formula, space group, case, theory, HSE06 ionization potential of the most stable surface [eV], electron affinity χ calculated with HSE06 [eV]
monoclinic BiSb3S6 (100) surface, #11, -, "HSE06, as a correction to r2SCAN+rVV10", 5.63, 4.03
Ag2InGaTe4, I-4, (101) surface, "HSE06, as a correction to r2SCAN+rVV10", 5.37, 4.10
tetragonal CuIn2AsTe2 (001) surface, #119, -, "HSE06, as a correction to r2SCAN+rVV10", 5.03, 4.24
Mg4Te3Se, P-4m2, (100) surface, "HSE06, as a correction to r2SCAN+rVV10", 6.37, 3.21